DFT results

wurtzite GaN (P63mc), complex of a scandium substitutional on gallium and a beryllium substitutional on gallium, charge 0, Cs symmetry, local vibrational mode: the 4th highest of 5, in a phonon gap | r²SCAN | polar angle θ of the displacement relative to c (defect Be) 77 deg